Computed values

Task: estimate the r²SCAN+rVV10 result for CuAl<sub>2</sub> (110)/AlAs (110).
Answer: minimum interfacial distance 2.39 Å and interface dipole barrier -0.21 eV

Q: What does r²SCAN give for B substituting for Ge or Si at the Si<sub>0.75</sub>Ge<sub>0.25</sub>/Si(110) heterointerface (areal density 0.6 × 10¹⁴ cm⁻²) (remark: the alloy is an ordered stand-in)?
A: The impurity energy at the interface relative to the Si interior is -0.11 eV and the impurity segregation energy (interface minus bulk Si<sub>0.75</sub>Ge<sub>0.25</sub>) is 0.03 eV.

Task: estimate the r²SCAN with hybrid band edges result for a-La<sub>2</sub>Si<sub>2</sub>O<sub>7</sub> on GaN (remark: a learned potential made the glass).
Answer: barrier height for holes going from GaN to La<sub>2</sub>Si<sub>2</sub>O<sub>7</sub> 0.967 eV

Task: estimate the r²SCAN result for 6H-SiC (0001) covered by LaTe.
Answer: interface energy E<sub>int</sub> 1.88 J m⁻²

Q: What does r²SCAN+rVV10 give for InGaAs<sub>2</sub> (100) [zincblende (110)] covered by CuGaTe<sub>2</sub> (110) (remark: not checked against measurements)?
A: The barrier height for holes going from CuGaTe<sub>2</sub> to InGaAs<sub>2</sub> is 0.39 eV and the barrier height for electrons going from InGaAs<sub>2</sub> to CuGaTe<sub>2</sub> is 0.76 eV.

Task: estimate the r²SCAN result for GaN (10-10) covered by ScIr<sub>2</sub>.
Answer: interface energy E<sub>int</sub> 0.57 J m⁻²

Q: What does r²SCAN+rVV10 with HSE06 band edges give for TiNBr on MoSeS (remark: this method failed a lab check: barrier for holes)?
A: The barrier height for holes going from MoSeS to TiNBr is 0.640 eV.

Q: What does r²SCAN+rVV10 give for Pd<sub>2</sub>Si (11-21)/rhombohedral GeTe (11-20) (remark: this method failed a lab check: work of separation)?
A: The work of separation is 1.15 J m⁻².

Task: estimate the r²SCAN with HSE06 band edges result for GaSb (110) covered by Ta<sub>2</sub>Ni (remark: this method failed its lab check).
Answer: Schottky barrier to the conduction band 0.38 eV and Schottky barrier to the valence band 0.16 eV

Task: estimate the r²SCAN+rVV10 with HSE06 band edges result for B<sub>6</sub>O (01-12) covered by NdN (100) (remark: 4f levels left out).
Answer: barrier height for holes going from NdN to B<sub>6</sub>O 0.40 eV and barrier height for electrons going from B<sub>6</sub>O to NdN -1.90 eV

Task: estimate the r²SCAN with HSE06 band edges result for Si (111) covered by Rh<sub>2</sub>Si, with Sb segregation (remark: this method failed its lab check).
Answer: Schottky barrier to the conduction band 0.52 eV and Schottky barrier to the valence band 0.60 eV

Q: What does r²SCAN+rVV10 with HSE06 band edges give for a Ni<sub>2</sub>Ge (001) contact to ZnO (11-20) (remark: this method failed a lab check: a barrier's change between two metals on one substrate)?
A: The Schottky barrier to the conduction band is 0.11 eV and the Schottky barrier to the valence band is 2.41 eV.

Q: What does r²SCAN give for amorphous Zn0.8Sr0.2O1 on GaN (remark: a learned potential made the glass)?
A: The ρ (insulator) is 5.082 g/cc and the high-frequency dielectric constant of the insulator is 3.884.

Task: estimate the r²SCAN+rVV10 with HSE06 band edges result for CaCl<sub>2</sub> (010) covered by BaSe (100).
Answer: barrier height for holes going from BaSe to CaCl<sub>2</sub> 2.87 eV and barrier height for electrons going from CaCl<sub>2</sub> to BaSe -1.50 eV

Experimentally, TiO2 (P42/mnm) has a band gap of 3.0 eV (rutile).
Task: estimate the HSE06 result for TiO2 (P42/mnm).
Answer: computed VBM–CBM gap 3.4 eV

Task: estimate the r²SCAN+rVV10 with HSE06 band edges result for a Co<sub>2</sub>MnGe (100) contact to MgO (100) (remark: this method failed a lab check: a barrier's change between two metals on one substrate).
Answer: Schottky barrier to the conduction band 2.93 eV and Schottky barrier to the valence band 3.76 eV